First-principles data

When Li4NpO5 (space group #87) is calculated with BEEF-vdW, the elastic stiffness coefficient c44 is 61.46 GPa, the maximum atom-resolved spin moment is 1.208 μ_B, the ν (Hill average) is 0.224, the polycrystalline longitudinal sound velocity is 5.192 km/s, the S-wave velocity of the polycrystalline material is 3.097 km/s and the Debye characteristic temperature from elastic data is 472.8 K.
When CdZn2Te3 (space group P3m1) is calculated with Stillinger-Weber (force field), the elastic stiffness coefficient c44 is 17.09 GPa, the ν (Hill average) is 0.318, the polycrystalline longitudinal sound velocity is 3.667 km/s, the S-wave velocity of the polycrystalline material is 1.895 km/s and the Debye characteristic temperature from elastic data is 202.9 K.
When La2LuScO6 (space group #187) is calculated with SevenNet-0 (machine-learned potential), the elastic stiffness coefficient c44 is 25.35 GPa, the ν (Hill average) is 0.355, the polycrystalline longitudinal sound velocity is 5.606 km/s, the S-wave velocity of the polycrystalline material is 2.660 km/s and the Debye characteristic temperature from elastic data is 331.9 K.
We ran DFT-PBEsol on CuInSn (space group F-43m) and found that its elastic stiffness coefficient c44 is 22.73 GPa, its ν (Hill average) is 0.345, its polycrystalline longitudinal sound velocity is 3.703 km/s, its S-wave velocity of the polycrystalline material is 1.803 km/s and its Debye characteristic temperature from elastic data is 218.6 K.
We ran SevenNet-l3i5 (machine-learned potential) on NaLi2CrF6 (space group #148) and found that its elastic stiffness coefficient c44 is 22.93 GPa, its ν (Hill average) is 0.288, its polycrystalline longitudinal sound velocity is 5.495 km/s, its S-wave velocity of the polycrystalline material is 3.000 km/s and its Debye characteristic temperature from elastic data is 438.5 K.
When MgZr8 (space group #191) is calculated with MACE-MPA-0 (machine-learned potential), the elastic stiffness coefficient c44 is 28.33 GPa, the ν (Hill average) is 0.318, the polycrystalline longitudinal sound velocity is 4.713 km/s, the S-wave velocity of the polycrystalline material is 2.434 km/s and the Debye characteristic temperature from elastic data is 285.7 K.
We ran MACE-MPA-0 (machine-learned potential) on ordered Ba0.5Ca0.5O (space group #123) and found that its elastic stiffness coefficient c44 is 47.08 GPa, its ν (Hill average) is 0.255, its polycrystalline longitudinal sound velocity is 5.544 km/s, its S-wave velocity of the polycrystalline material is 3.180 km/s and its Debye characteristic temperature from elastic data is 398.0 K.
We ran DFT-r2SCAN on RhGe2 (space group #225) and found that its elastic stiffness coefficient c44 is 21.83 GPa, its ν (Hill average) is 0.436 and its polycrystalline longitudinal sound velocity is 4.511 km/s.
When Hf3Co8Cu (space group R3m) is calculated with MACE-MPA-0 (machine-learned potential), the elastic stiffness coefficient c44 is 53.30 GPa, the ν (Hill average) is 0.347, the polycrystalline longitudinal sound velocity is 4.762 km/s, the S-wave velocity of the polycrystalline material is 2.304 km/s and the Debye characteristic temperature from elastic data is 326.6 K.
We ran PET-MAD-S 1.6+D3(BJ) (machine-learned potential) on CdB2C8N8 (space group #164) and found that its elastic stiffness coefficient c44 is 10.45 GPa and its ν (Hill average) is 0.273.
We ran DFT-PBEsol on Nb5CoZn4 (space group #123) (on the lattice of Hf5CoZn4) and found that its elastic stiffness coefficient c44 is 59.84 GPa and its maximum atom-resolved spin moment is 1.288 μ_B.
We ran PET-OMAD-S (machine-learned potential) on Ba2Ag4InGe3 (space group P-4m2) and found that its elastic stiffness coefficient c44 is 31.83 GPa, its ν (Hill average) is 0.323, its polycrystalline longitudinal sound velocity is 3.522 km/s, its S-wave velocity of the polycrystalline material is 1.802 km/s and its Debye characteristic temperature from elastic data is 211.2 K.
We ran SevenNet-l3i5 (machine-learned potential) on In4Ga3As6Sb (space group #160) and found that its elastic stiffness coefficient c44 is 20.03 GPa, its ν (Hill average) is 0.298, its theoretical Vickers hardness (Hv, empirical model) is 3.324 GPa, its polycrystalline longitudinal sound velocity is 3.814 km/s, its S-wave velocity of the polycrystalline material is 2.046 km/s and its Debye characteristic temperature from elastic data is 224.1 K.
When Sc3In3HfSe8 (space group #166) is calculated with MACE-MPA-0 (machine-learned potential), the elastic stiffness coefficient c44 is 18.87 GPa, the ν (Hill average) is 0.214, the polycrystalline longitudinal sound velocity is 3.510 km/s, the S-wave velocity of the polycrystalline material is 2.117 km/s and the Debye characteristic temperature from elastic data is 231.6 K.
We ran Stillinger-Weber (force field) on Hg4Zn2S3Te3 (space group #156) and found that its elastic stiffness coefficient c44 is 19.44 GPa, its ν (Hill average) is 0.345, its polycrystalline longitudinal sound velocity is 3.448 km/s, its S-wave velocity of the polycrystalline material is 1.676 km/s and its Debye characteristic temperature from elastic data is 186.0 K.
When CoPtNiSi6 (space group #156) is calculated with MACE-MPA-0 (machine-learned potential), the elastic stiffness coefficient c44 is 35.73 GPa, the ν (Hill average) is 0.390, the polycrystalline longitudinal sound velocity is 5.851 km/s, the S-wave velocity of the polycrystalline material is 2.486 km/s and the Debye characteristic temperature from elastic data is 345.2 K.